formula, space group, system, functional, remark, result
m-hafnium dioxide, -, "tungsten–strontium defect pair (W(Hf)–Sr(Hf)), charge -1, spin 1/2, about C1 symmetry, nucleus: Sr with 7 O at 2.28 to 2.46 Å, part of the defect, 3.32 Å from the atom with the most spin", PBEsol on HSE06 geometries, -, ⁸⁷Sr quadrupolar coupling constant C_Q 42.9 MHz; spin density integrated over the atom's Voronoi cell 0.001 electrons
a-Si3N4 with NH2 and NH surface densities of 4.3 and 4.3 nm⁻², -, "band of the C-H stretch of CH3 bonded to N (the highest in wavenumber of 3 such; 2 modes per cell) at the reacting site after the step N-H* + Hf(NMe2)4 → N-Hf(NMe2)3* + HNMe2, in-plane cell area of 1.2 nm²", rev-vdW-DF2, "such values missed their lab check in r2SCAN+rVV10; one small patch, and a learned potential made the glass; the product may have lower forms", intensity-weighted band centre (harmonic) 2993 cm^-1
"4H-SiC(11-20), clean before adsorbing 3.7 O nm⁻²", -, "reaction H2O(g) → O(surface) + H2(g), surface area of 1.07 nm² per cell", HSE06//r2SCAN+rVV10, "r2SCAN+rVV10 missed its lab check on metals; a lower structure may exist; a rebuilt layer, which a real surface needn't reach", ΔE_r averaged over coverage from 0 to this value -1.29 eV
In6 cluster on Ir(111), -, "most stable configuration found, no reaction with the surface", DFT (PBEsol), "the same calculation in r2SCAN+rVV10 missed its lab check; a larger cell may hold a lower, longer shape", island binding energy per atom with respect to well-separated adatoms (> 0 if bound) 0.10 eV; E_detach (one atom to an isolated adatom) 0.17 eV; E_b = (E_slab + n E_atom − E_cluster/slab)/n 3.69 eV; splitting energy into 4-atom + 2-atom adsorbed clusters 0.21 eV; splitting energy into 3-atom + 3-atom adsorbed clusters 0.11 eV
rhombohedral bismuth triselenide, R-3m, fluorine interstitial (F(i)), DD-RSH-CAM, -, nearest-neighbor F-Bi distance (charge state +1) 2.22 angstrom; nearest-neighbor F-Bi distance (charge state -1) 2.27 angstrom
"amorphous multicomponent oxide with In, Ga and Zn cations in a mole ratio of 4:2:3", -, "In atom (bonded to 6 O; 3.87 Å from the defect) at an O vacancy holding one H (charge -1; as H on metal; the missing O was bonded to 1 In, 1 Ga and 2 Zn; nearest metals Zn at 1.6 Å, Ga at 1.7 Å, Zn at 2.0 Å, In at 2.6 Å and Zn at 3.2 Å)", HSE06 on r2SCAN geometries, "such values missed their lab check, which had only other elements; a learned potential made the glass; it may ionize in a larger cell; metals trap two of the electrons, and in HSE06 such forms are almost never as stable as charge +1; the sign means little, as η is near 1", ¹¹⁵In NQCC (C_Q) -287 MHz
gas-phase dissociative electron attachment e⁻ + Pd(OH)(hfac) → Pd(hfac)⁻ + OH, -, hfac: hexafluoroacetylacetonato, PBE0-D3(BJ)//ωB97X-D3(BJ), not checked against measurements, thermochemical threshold at 0 K 0.58 eV
amorphous-phase Ta2O5, -, "reaction Ta-O + HBr → Ta-Br + H-O of one molecule with one Ta-O bond, one 2.01 Å Ta–O bond, chosen for its low transition state, attacked Ta coordinated to 5 O, leaving O coordinated to 3 Ta, angles 100° and 141° to the bond, before the molecule is introduced", r2SCAN+rVV10, a learned potential made the glass, Bader charge on the attacked Ta atom 2.91 e; Bader effective charge of the departing O atom -1.26 e
bare monoclinic ZrO2(-111), -, "O atom (in C3H7O; bonded to C, and to Zr of the surface) of reacted Ti(OiPr)4 (split into C9H21O3Ti (on O and Zr) and C3H7O (on Zr)), coverage 0.56 per nm²", r2SCAN on r2SCAN+rVV10 geometries, other products may be lower, "Bader atomic charge q(O) in the electronic ground state -1.23 e; Bader atomic charge q(O) in the core-hole final state, hole charge counted -0.73 e; core-hole-induced increase in the adsorbate's Bader electron count (overestimates CT) 0.25"
reaction Ru(CH2CHCHCH2)(PhEt)* + O* → Ru(cyclo[C(CHCH3)CHCHCHCHCH])(CH2CHCHCH2)* + OH* on Ru(0001) precovered with 5.0 O per nm², -, "1.59 nm² cell, PhEt: ethylbenzene", harmonic transition-state theory on r2SCAN+rVV10//rev-vdW-DF2, "the same calculation in rev-vdW-DF2 missed its lab check on clean surfaces' barriers; a pose with a barely broken bond is lower; an adsorbed state may be short-lived; may be too fast, as any rise to the separated fragments isn't counted", "log10 of the forward rate coefficient in s⁻¹ per surface site at 200 °C, for unit coverages of the reactants 2.0; log10 of the forward rate coefficient in s⁻¹ per surface site at 300 °C, for unit coverages of the reactants 3.9; log10 of the forward rate coefficient in s⁻¹ per surface site at 400 °C, for unit coverages of the reactants 5.3"
periclase (magnesia), -, "sodium at the magnesium position (Na(Mg)), charge 0, spin 1/2, about Cs symmetry, nucleus: Mg with 6 O at 2.02 to 2.13 Å, 2.13 Å from the atom with the most spin", DD-PBE0 on HSE06 geometries, "HSE06, which gave the structure, may spread the hole too far; its structure isn't quite that of the measured centre; the isotropic part lacks core polarization", isotropic HFCC of magnesium-25 7.90 MHz; b(²⁵Mg) = (A∥ − a)/2 -0.91 MHz
"amorphous multicomponent oxide with In, Ga and Zn cations in a mole ratio of 2:1:2", -, "O atom (bonded to 2 Ga and 1 Zn; 2.15 Å from the defect) at an O vacancy holding two H (charge +2; as one H on metal and a hydroxyl; the missing O was bonded to 3 In and 1 Zn; nearest metals Zn at 1.9 Å, In at 2.1 Å, In at 2.2 Å, Ga at 3.7 Å and In at 3.8 Å)", LAK on r2SCAN geometries, such values missed their lab check; a learned potential made the glass, ¹⁷O quadrupolar coupling constant C_Q 3.33 MHz